First-principles data

Compound & Space group & System & Functional & Remark & Result \\
\hline
MoPt2Cu & P4/mmm & (110) surface, 7.8 Å film & DFT (PBEsol) & - & surface formation energy 2.65 J m-2 \\
La$_2$YGaN & P4/mmm, No. 123 & neutral Ga-on-La antisite, vs. pure elements, 30 atoms/cell & DFT (PBEsol) & doubtful: the cell's symmetry or starting geometry may have kept it from a lower structure & defect formation energy 2.12 eV \\
NaAlPo$_2$ & I4/mcm, No. 140 & - & mBEEF & - & effective mass of electrons 0.24 m₀ \\
RhCo$_3$PtAg & Cm, No. 8 & In at the Ag position, 1-in-6 replacement & r2SCAN meta-GGA & - & cell length a 8.783 angstrom; b lattice parameter 2.721 angstrom; lattice constant c 7.478 angstrom; mean distance between the dopant and its 12 nearest neighbours 2.745 angstrom; change in average atomic volume 0.653 % \\
Hf5In2 & - & (100) film, about 13 Å thick ({211} on the underlying cubic axes) & HSEsol+SOC & - & theoretical E$_g$ 0.00 eV \\
NaFeH$_3$(11$\bar{2}$0) slab & P6$_3$/mmc, No. 194 & 7.5 Å slab & DFT (PBEsol) & - & surface formation energy 0.43 J m-2 \\
Mg$_2$Pd$_5$PtB & I4mm, No. 107 & - & PET-OMat-S (machine-learned potential) & - & mean atomic volume 14.9 Å3/atom \\
KCdBiCl$_6$ & P312, No. 149 & neutral interstitial F atom, 27-atom supercell & DFT-LDA & - & total magnetization of the cell 1 Bohr magnetons; maximum site-projected spin moment 0.228 Bohr magnetons \\
CsRbNaAs & P6$_3$mc, No. 186 & - & r2SCAN meta-GGA & doubtful & directional harmonic mean hole mass ⟨1/m$_h$*⟩⁻¹ 1.138 m₀ \\
Ta$_5$RhPt$_4$ & P4/mmm, No. 123 & - & r2SCAN meta-GGA & - & mean atomic volume 16.0 Å3/atom \\
Hf3Zr3NiSb2 & P31m & neutral Sb vacancy, 27-atom cell & HSE06 hybrid DFT & - & mean density of states in a window of roughly ±0.4 eV centred on E$_F$ 0.621 states/eV per atom \\
Cr$_7$Ge & Im$\bar{3}$m, No. 229 & dopants far apart & r2SCAN+SOC & doubtful: the run may have ended in a false, metastable or unconverged electronic or spin state & mean density of states in a window of roughly ±0.4 eV centred on E$_F$ 0.989 states/eV per atom; total magnetization of the cell 2.147 Bohr magnetons; maximum site-projected spin moment 0.435 Bohr magnetons; largest absolute orbital contribution to an atom's magnetic moment 0.002 Bohr magnetons \\
KTlCl$_2$ & Fm$\bar{3}$m, No. 225 & - & DFT (PBEsol) & - & effective mass of electrons 0.46 m₀ \\
K2NaBi & P63/mmc & neutral Na vacancy, 32-atom cell, from the pure elements & r2SCAN+rVV10 & - & defect formation energy 1.43 eV \\
Y$_2$Ni$_4$AuAs$_3$ & P$\bar{4}$m2, No. 115 & - & r2SCAN+rVV10 & - & mean density of states in a window of roughly ±0.4 eV centred on E$_F$ 0.570 states/eV per atom \\
ilmenite-type nickel titanium trioxide & - & Ir at the Ti position, 1-in-8 replacement & PBEsol+DMFT & not the ground state & max. long-lived d moment (PM state) 1.844 Bohr magnetons; highest instantaneous on-site magnetic moment of the d electrons 1.891 Bohr magnetons \\
Y$_5$Ga$_3$Ge & Cm, No. 8 & - & DFT (PBEsol) & - & mean density of states in a window of roughly ±0.4 eV centred on E$_F$ 0.735 states/eV per atom; mixing energy relative to Y$_5$Ga$_4$ and Y$_5$Ge$_4$ in the C2/m structure -7.250 meV atom⁻¹ \\
Fe8Ga & I4/mmm & (110) surface, 6.0 Å film & DFT (PBEsol) & - & mean density of states in a window of roughly ±0.2 eV centred on E$_F$ 1.255 states/eV per atom; spin polarisation in the vicinity of the Fermi level -37.80 %; maximum site-projected spin moment 2.523 Bohr magnetons \\
Sn2Si6C5Ge3 & Pm & neutral Si vacancy (site 3 of 6), 32-atom cell & HSE06 hybrid DFT & - & mean density of states in a window of roughly ±0.4 eV centred on E$_F$ 0.131 states/eV per atom \\
LaOH & F-43m & F substituting for O, 1 in 8 & MVS & doubtful: the moment doesn't fit the electron count, so bands are partly filled on this k-mesh & total magnetization of the cell 0.555 Bohr magnetons; maximum site-projected spin moment 0.029 Bohr magnetons \\
CsHg$_2$GaSe$_4$(001) slab & I222, No. 23 & 13.7 Å slab & r2SCAN meta-GGA & - & electron affinity 3.87 eV \\
Ir$_3$PtCu$_4$ & C2/m, No. 12 & Ag at the Ir position (next to 8 Cu, 2 Ir and 2 Pt), 16.7% Ag substitution & TPSS & - & mean density of states in a window of roughly ±0.4 eV centred on E$_F$ 0.896 states/eV per atom \\
HfCoGe$_2$ & P4/nmm, No. 129 & Sc at the Hf position, 1-in-8 replacement & HSE06 hybrid DFT & - & mean density of states in a window of roughly ±0.4 eV centred on E$_F$ 0.302 states/eV per atom \\
CdZn3S4 & Pmn21 & (100) surface, 9.6 Å film & DFT (PBEsol) & - & surface formation energy 0.45 J m-2 \\